formula, symmetry, method, remark, magnetic moment [μB per atom]
LaOI, P4/nmm, r²SCAN, -, 0.0
ordered Mg0.5Zn0.5PtSn, P-4m2, r2SCAN+rVV10, -, 0.0
HgMnF6 (mercury manganese fluoride), R-3, r2SCAN+U, -, 0.4
Na2GeSe3, P21/c, r2SCAN+rVV10, -, 0.0
YZrS2 (yttrium zirconium sulfide), P63/mmc, r²SCAN, -, 0.0
B3P4N3Se2, P3, r²SCAN, -, 0.0
SnSbTe, P3m1, r²SCAN, -, 0.0
CaMoPt, F-43m, GGA-PBE, -, 0.0
Rb5K7Se6 (rubidium potassium selenide), Amm2, r2SCAN+rVV10, -, 0.0
V5CN4, R3m, r²SCAN, the magnetic order is undecided, 0.1
NaHF2, Pnnm, HSE06, -, 0.0
intermetallic RbZn2Bi2, P4/nmm, r2SCAN+rVV10, -, 0.0
NiH (nickel hydride), P63mc, r²SCAN, -, 0.0
Pb2(BO3)F, P63/m, r²SCAN, -, 0.0
RhPdPt2H (rhodium palladium platinum hydride), R3m, r²SCAN, the magnetic order is undecided, 0.3
HfP2 (hafnium phosphide), P4/nmm, GGA-PBEsol, -, 0.0
NaBaLaH6 (sodium barium lanthanum hydride), P3, r2SCAN+rVV10, -, 0.0
LiScH2O, P-6m2, r²SCAN, -, 0.0
Na4CdP2, R-3m, r2SCAN+rVV10, -, 0.0
Yb4Pd7Ge6, Im-3m, r²SCAN, the magnetic order is undecided, 0.1
PbPdO2 (lead palladium oxide), Imma, rev-vdW-DF2, -, 0.0
MgIn2Te3 (magnesium indium telluride), Immm, GGA-PBEsol, -, 0.0
NaSbN2, I-42d, r²SCAN, -, 0.0
Li2YCu2Si2 (lithium yttrium copper silicide), P63mc, r²SCAN, -, 0.0